Computed values

rocksalt CdO by optB88-vdW → TO phonon at Γ 247 cm⁻¹ [experimental value: zone-centre TO phonon = 32.5 meV]
rocksalt PbTe by r2SCAN+D4 → TO phonon at Γ 27.1 cm⁻¹ [experimental value: zone-centre TO phonon = 1 THz (low wavevector limit, neutron diffraction)]
TmPO4 (I41/amd, No. 141) by r2SCAN+D3 (remark: the highest polar mode's) → TO phonon at Γ 1073 cm⁻¹
rock-salt NaCl (Fm-3m) by PBE → TO phonon at Γ 151 cm⁻¹ [experimental value: zone-centre TO phonon = 164 cm⁻¹ (cubic)]
ceria (CeO2) (Fm-3m) by rev-vdW-DF2 → TO phonon at Γ 274 cm⁻¹ [experimental value: zone-centre TO phonon = 283 cm⁻¹ (fluorite, ceramic, F1u mode, IR reflectivity fit)]
rutile-type RuO2 by B3LYP (remark: the highest polar mode's) → TO phonon at Γ 609 cm⁻¹
rocksalt BaSe by r2SCAN → TO phonon at Γ 107 cm⁻¹ [experimental value: zone-centre TO phonon = 100 cm⁻¹]
tarapacaite (K2CrO4) by HSEsol (remark: the highest polar mode's) → TO phonon at Γ 1013 cm⁻¹